DFT results

AgZrPO₅ in C2/c, #15, Ge dopant on a P site (Ge_P), 1 in 4 | SCAN+rVV10 | total spin magnetic moment of the cell: 1 μB | largest local magnetic moment (spin contribution): 0.420 μB
1T-HfS₂ in P3̄m1, #164, Gd dopant on a Hf site (Gd_Hf), 1 in 9 | rVV10 (remark: doubtful) | total spin magnetic moment of the cell: 6.891 μB | largest local magnetic moment (spin contribution): 6.862 μB
ZnHfN2 in P3m1, C substituting for N (6-fold site), 1 in 18 | DFT-LDA (remark: doubtful: the moment doesn't fit the electron count, so bands are partly filled on this k-mesh) | total spin magnetic moment of the cell: 0.554 μB | largest local magnetic moment (spin contribution): 0.126 μB
α-TeO2 in P41212, Cu substituting for Te, 1 in 16 | PBEsol+U (remark: doubtful: the moment doesn't fit the electron count, so bands are partly filled on this k-mesh) | total spin magnetic moment of the cell: 0.833 μB | largest local magnetic moment (spin contribution): 0.101 μB
YInSe₃ in R3c, #161, neutral vacancy on the Y sublattice (V_Y), 30-atom cell | SCAN | total spin magnetic moment of the cell: 1 μB | largest local magnetic moment (spin contribution): 0.217 μB
HfGeO₄ in P4/nbm, #125, neutral vacancy on the Ge sublattice (V_Ge), 48-atom cell | SOGGA11 | total spin magnetic moment of the cell: 0.002 μB | largest local magnetic moment (spin contribution): 0.000 μB
MgO, vanadium dopant on a Mg site, 1 in 27 | DFT (r2SCAN) | total spin magnetic moment of the cell: 3 μB | largest local magnetic moment (spin contribution): 2.366 μB
ZrTiTe4 in P2/m, V substituting for Zr, 1 in 4 | HISS | total spin magnetic moment of the cell: 1.996 μB | largest local magnetic moment (spin contribution): 2.101 μB
Rb₄PbBr₆ in R3̄c, #167, Se dopant on a Br site (Se_Br), 4.17% Se | DFT (PBEsol) | total spin magnetic moment of the cell: 1 μB | largest local magnetic moment (spin contribution): 0.334 μB
HfSnS4, P substituting for S (next to 1 Hf and 2 Sn) in a sheet, 12.5% P | DFT-LDA | total spin magnetic moment of the cell: 1 μB | largest local magnetic moment (spin contribution): 0.255 μB
ilmenite-type ZnSiO₃ in R3̄, #148, B dopant on a Si site (B_Si), 1 in 8 | vdW-DF-cx | total spin magnetic moment of the cell: 1 μB | largest local magnetic moment (spin contribution): 0.208 μB
ordered Cd₀.₂₅Zn₀.₇₅O in Pm, #6, neutral vacancy on the Zn sublattice (V_Zn) (site 2 of 6), 32-atom cell | DFT (r2SCAN) (remark: doubtful: the moment doesn't fit the electron count, so bands are partly filled on this k-mesh) | total spin magnetic moment of the cell: 1.773 μB | largest local magnetic moment (spin contribution): 0.397 μB
spinel Mg₂VO₄, Ag dopant on a Mg site (Ag_Mg), 1 in 8 | hybrid DFT (HSE06) | total spin magnetic moment of the cell: 3 μB | largest local magnetic moment (spin contribution): 0.938 μB
Y₃RuI₃ in P2₁/m, #11, Ta dopant on an Y site (Ta_Y) (12-fold site), 1 in 12 | B3LYP (remark: doubtful: the moment doesn't fit the electron count, so bands are partly filled on this k-mesh) | total spin magnetic moment of the cell: 1 μB | largest local magnetic moment (spin contribution): 0.636 μB
GaAl₅As₄Sb₂ in P3m1, #156, Zn dopant on an Al site (Zn_Al) (site 2 of 5), 1 in 20 | DFT (r2SCAN) (remark: doubtful: the moment doesn't fit the electron count, so bands are partly filled on this k-mesh) | total spin magnetic moment of the cell: 0.551 μB | largest local magnetic moment (spin contribution): 0.025 μB
K₂MgCl₂I₂ in I4/mmm, #139, neutral vacancy on the K sublattice (V_K), 35-atom cell | r2SCAN+D4 | total spin magnetic moment of the cell: 0.957 μB | largest local magnetic moment (spin contribution): 0.108 μB